First-principles data

formula & case & functional & remark & result \\
\hline
indium gallium oxide (amorphous, 1 In per 1 Ga) & O atom (bonded to 1 In and 2 Ga; 3.46 Å from the defect) at an O vacancy (charge +2; the missing O was bonded to 1 In and 2 Ga; nearest metals Ga at 1.9 Å, Ga at 2.1 Å, In at 2.4 Å, In at 3.4 Å and In at 3.6 Å) & HSE06 on r2SCAN geometries & such values missed their lab check; a learned potential made the glass & ¹⁷O quadrupole coupling constant (C_Q) 4.84 MHz \\
non-crystalline In–Ga–Zn oxide with [In]:[Ga]:[Zn] = 3:2:1 & O atom (bonded to 2 In, 1 Ga and 1 Zn; to 1 In, 1 Ga and 1 Zn without the defect; 3.68 Å from the defect) at an O vacancy holding one H (charge -1; as H on metal; the missing O was bonded to 1 In, 1 Ga and 1 Zn; nearest metals Zn at 1.9 Å, Ga at 1.9 Å, In at 2.2 Å, Ga at 3.2 Å and In at 3.7 Å) & DFT (r2SCAN) & such values missed their lab check; a learned potential made the glass; metals trap two of the electrons, and in HSE06 such forms are almost never as stable as charge +1 & ¹⁷O quadrupole coupling constant (C_Q) -2.84 MHz; EFG asymmetry parameter η 0.81 \\
non-crystalline In–Ga–Zn oxide with [In]:[Ga]:[Zn] = 1:1:2 & O atom (bonded to 1 In and 2 Ga; 2.93 Å from the defect) at an O vacancy (charge +2; the missing O was bonded to 1 Ga and 3 Zn; nearest metals Zn at 2.2 Å, Zn at 2.3 Å, Zn at 2.3 Å, Ga at 2.7 Å and Zn at 3.2 Å) & LAK on r2SCAN geometries & such values missed their lab check; a learned potential made the glass & ¹⁷O quadrupole coupling constant (C_Q) 4.81 MHz \\
amorphous In-Ga oxide (In:Ga = 2:1) & O atom (bonded to 4 In at 2.19 to 2.30 Å), defect-free, quenched sample 3 & DFT (r2SCAN) & such values missed their lab check; a learned potential made the glass & ¹⁷O quadrupole coupling constant (C_Q) 1.67 MHz; EFG asymmetry parameter η 0.37 \\
non-crystalline In–Ga–Zn oxide with [In]:[Ga]:[Zn] = 10:1:1 & O atom (bonded to 3 In; 2.11 Å from the defect) at an O vacancy (charge +2; the missing O was bonded to 2 In and 1 Zn; nearest metals Zn at 1.7 Å, In at 2.5 Å, In at 2.6 Å, In at 3.4 Å and In at 3.5 Å) & DFT (r2SCAN) & such values missed their lab check; a learned potential made the glass & ¹⁷O quadrupole coupling constant (C_Q) -3.25 MHz; EFG asymmetry parameter η 0.79 \\
indium zinc oxide (amorphous, 2 In per 1 Zn) & O atom (bonded to 4 In; 2.54 Å from the defect) at an O vacancy holding one H (charge -1; as H on metal; the missing O was bonded to 3 In; nearest metals In at 1.7 Å, In at 1.9 Å, In at 2.2 Å, In at 3.3 Å and In at 3.7 Å) & DFT (r2SCAN) & such values missed their lab check; a learned potential made the glass; it may ionize in a larger cell; metals trap two of the electrons, and in HSE06 such forms are almost never as stable as charge +1 & ¹⁷O quadrupole coupling constant (C_Q) 1.70 MHz; EFG asymmetry parameter η 0.35 \\
non-crystalline In–Ga–Zn oxide with [In]:[Ga]:[Zn] = 2:1:3 & O atom (bonded to 1 In, 1 Ga and 2 Zn at 1.87 to 2.24 Å), defect-free, quenched sample 3 & DFT (r2SCAN) & such values missed their lab check; a learned potential made the glass & ¹⁷O quadrupole coupling constant (C_Q) -2.86 MHz; EFG asymmetry parameter η 0.28 \\
amorphous In-Zn oxide (In:Zn = 1:2) & O atom (bonded to 2 In and 2 Zn at 2.03 to 2.19 Å), defect-free, quenched sample 4 & HSE06 on r2SCAN geometries & such values missed their lab check; a learned potential made the glass & ¹⁷O quadrupole coupling constant (C_Q) -2.69 MHz \\
non-crystalline In–Ga–Zn oxide with [In]:[Ga]:[Zn] = 1:2:1 & O atom (bonded to 1 In and 2 Ga; 3.71 Å from the defect) at an O vacancy (charge +2; the missing O was bonded to 1 In and 2 Ga; nearest metals Ga at 2.1 Å, Ga at 2.3 Å, In at 3.2 Å, In at 3.4 Å and Ga at 3.5 Å) & HSE06 on r2SCAN geometries & such values missed their lab check; a learned potential made the glass; the structure isn't a minimum in HSE06; includes a lasting rearrangement of the glass & ¹⁷O quadrupole coupling constant (C_Q) 5.54 MHz \\
non-crystalline In–Ga–Zn oxide with [In]:[Ga]:[Zn] = 1:4:1 & O atom (bonded to 1 In and 2 Ga at 1.85 to 2.21 Å), defect-free, quenched sample 7 & DFT (r2SCAN) & such values missed their lab check; a learned potential made the glass & ¹⁷O quadrupole coupling constant (C_Q) 5.35 MHz; EFG asymmetry parameter η 0.41 \\
amorphous Ga-Zn oxide (Ga:Zn = 1:5) & O atom (bonded to 2 Ga and 1 Zn; 3.88 Å from the defect) at interstitial H (charge +1; as a hydroxyl; nearest metals Zn at 2.5 Å, Zn at 2.6 Å, Zn at 2.6 Å, Zn at 2.7 Å and Zn at 2.7 Å) & LAK on r2SCAN geometries & such values missed their lab check; a learned potential made the glass; includes a lasting rearrangement of the glass & ¹⁷O quadrupole coupling constant (C_Q) 5.63 MHz \\
indium zinc oxide (amorphous, 5 In per 1 Zn) & O atom (bonded to 4 In; 3.03 Å from the defect) at an O vacancy holding one H (charge +1; as H on metal; the missing O was bonded to 3 In; nearest metals In at 2.0 Å, In at 2.3 Å, In at 2.3 Å, Zn at 3.0 Å and In at 3.4 Å) & DFT (r2SCAN) & such values missed their lab check; a learned potential made the glass & ¹⁷O quadrupole coupling constant (C_Q) -2.11 MHz; EFG asymmetry parameter η 0.46 \\
gallium zinc oxide (amorphous, 1 Ga per 1 Zn) & O atom (bonded to 1 Ga and 3 Zn; 3.28 Å from the defect) at interstitial H (charge -1; as a hydroxyl; nearest metals Zn at 2.3 Å, Zn at 2.4 Å, Ga at 2.6 Å, Zn at 2.9 Å and Ga at 2.9 Å) & HSE06 on r2SCAN geometries & such values missed their lab check; a learned potential made the glass; metals trap two of the electrons; includes a lasting rearrangement of the glass & ¹⁷O quadrupole coupling constant (C_Q) -2.63 MHz \\
amorphous In-Ga-Zn oxide (In:Ga:Zn = 2:1:1) & O atom (neighbours Ga at 1.80 Å (which has 4 O), Ga at 1.89 Å (5 O), In at 2.13 Å (6 O); 3.46 Å from the defect) at an O vacancy holding one H (charge +1; as H on metal; the missing O was bonded to 1 In, 2 Ga and 1 Zn; nearest metals Ga at 1.8 Å, Zn at 1.8 Å, In at 2.2 Å, Ga at 2.9 Å and In at 3.7 Å) & LAK on r2SCAN geometries & such values missed their lab check; a learned potential made the glass & ¹⁷O quadrupole coupling constant (C_Q) 4.10 MHz; EFG asymmetry parameter η 0.61 \\
amorphous In-Zn oxide (In:Zn = 1:3) & O atom (bonded to 1 In and 3 Zn; 3.00 Å from the defect) at interstitial H (charge -1; as H on metal; nearest metals Zn at 1.6 Å, Zn at 1.7 Å, Zn at 2.8 Å, Zn at 3.1 Å and Zn at 3.2 Å) & LAK on r2SCAN geometries & such values missed their lab check; a learned potential made the glass; usually not the lowest form at this charge; includes a lasting rearrangement of the glass & ¹⁷O quadrupole coupling constant (C_Q) 1.10 MHz \\
amorphous Ga-Zn oxide (Ga:Zn = 5:1) & O atom (bonded to 3 Ga; 3.36 Å from the defect) at interstitial H (charge -1; as a hydroxyl; nearest metals Ga at 2.4 Å, Ga at 2.5 Å, Ga at 2.8 Å, Ga at 3.0 Å and Ga at 3.2 Å) & DFT (r2SCAN) & such values missed their lab check; a learned potential made the glass; metals trap two of the electrons; includes a lasting rearrangement of the glass & ¹⁷O quadrupole coupling constant (C_Q) 5.62 MHz; EFG asymmetry parameter η 0.30 \\
indium zinc oxide (amorphous, 1 In per 1 Zn) & O atom (bonded to 3 In; 3.17 Å from the defect) at an O vacancy (charge 0; the missing O was bonded to 1 In and 2 Zn; nearest metals In at 1.2 Å, Zn at 1.8 Å, Zn at 1.8 Å, In at 3.4 Å and Zn at 3.5 Å) & DFT (r2SCAN) & such values missed their lab check; a learned potential made the glass & ¹⁷O quadrupole coupling constant (C_Q) 5.40 MHz; EFG asymmetry parameter η 0.37 \\
indium gallium oxide (amorphous, 1 In per 2 Ga) & O atom (bonded to 1 In and 2 Ga at 1.89 to 2.11 Å) (the lower in coupling of 2 such), defect-free, quenched sample 5 & DFT (r2SCAN) & such values missed their lab check; a learned potential made the glass & ¹⁷O quadrupole coupling constant (C_Q) 3.57 MHz; EFG asymmetry parameter η 0.29 \\
gallium zinc oxide (amorphous, 2 Ga per 1 Zn) & O atom (bonded to 3 Ga; to 4 Ga without the defect; 3.97 Å from the defect) at an O vacancy holding two H (charge +2; as one H on metal and a hydroxyl; the missing O was bonded to 2 Ga and 1 Zn; nearest metals Ga at 1.7 Å, Zn at 2.0 Å, Ga at 2.5 Å, Zn at 2.9 Å and Ga at 3.1 Å) & HSE06 on r2SCAN geometries & such values missed their lab check; a learned potential made the glass; includes a lasting rearrangement of the glass & ¹⁷O quadrupole coupling constant (C_Q) 5.71 MHz \\
amorphous-phase Ga$_2$O$_3$ & O atom (bonded to 3 Ga; 3.34 Å from the defect) at interstitial H (charge -1; as a hydroxyl; nearest metals Ga at 2.5 Å, Ga at 2.6 Å, Ga at 3.1 Å, Ga at 3.1 Å and Ga at 3.2 Å) & DFT (r2SCAN) & such values missed their lab check; a learned potential made the glass; metals trap two of the electrons; includes a lasting rearrangement of the glass & ¹⁷O quadrupole coupling constant (C_Q) 6.45 MHz; EFG asymmetry parameter η 0.47 \\
indium gallium oxide (amorphous, 1 In per 5 Ga) & O atom (bonded to 3 Ga; 3.56 Å from the defect) at an O vacancy holding two H (charge 0; as two H on metals; the missing O was bonded to 1 In and 2 Ga; nearest metals Ga at 2.0 Å, In at 2.0 Å, Ga at 2.4 Å, Ga at 3.0 Å and Ga at 3.2 Å) & LAK on r2SCAN geometries & such values missed their lab check; a learned potential made the glass & ¹⁷O quadrupole coupling constant (C_Q) 4.49 MHz \\
non-crystalline In–Ga–Zn oxide with [In]:[Ga]:[Zn] = 5:1:3 & O atom (bonded to 2 In and 2 Zn; 2.79 Å from the defect) at an O vacancy holding one H (charge +1; as H on metal; the missing O was bonded to 2 In and 2 Zn; nearest metals Zn at 1.8 Å, In at 2.2 Å, In at 2.2 Å, Zn at 2.9 Å and Zn at 3.5 Å) & LAK on r2SCAN geometries & such values missed their lab check; a learned potential made the glass & ¹⁷O quadrupole coupling constant (C_Q) 3.70 MHz \\
a-InGaZnO$_4$ (cooling rate 270 K/ps) & O atom (bonded to 1 Ga and 2 Zn; 3.28 Å from the defect) at an O vacancy with one H 3.5 Å away (charge -1; as H on metal; the missing O was bonded to 1 In and 3 Zn; the metals nearest to the vacant site are In at 1.6 Å, In at 1.8 Å, Zn at 2.0 Å, Zn at 3.6 Å and In at 3.9 Å) & HSE06 on r2SCAN geometries & such values missed their lab check; a learned potential made the glass; metals trap two of the electrons, and in HSE06 such forms are almost never as stable as charge +1; includes a lasting rearrangement of the glass & ¹⁷O quadrupole coupling constant (C_Q) 4.49 MHz \\
amorphous In-Ga-Zn oxide (In:Ga:Zn = 2:3:1) & O atom (bonded to 2 Ga and 1 Zn; to 3 Ga and 1 Zn without the defect; 3.29 Å from the defect) at interstitial H (charge -1; as H on metal; nearest metals Zn at 1.6 Å, Ga at 1.7 Å, Ga at 3.2 Å, Ga at 3.5 Å and Zn at 3.6 Å) & HSE06 on r2SCAN geometries & such values missed their lab check; a learned potential made the glass; usually not the lowest form at this charge; the sign means little, as η is near 1 & ¹⁷O quadrupole coupling constant (C_Q) 3.88 MHz \\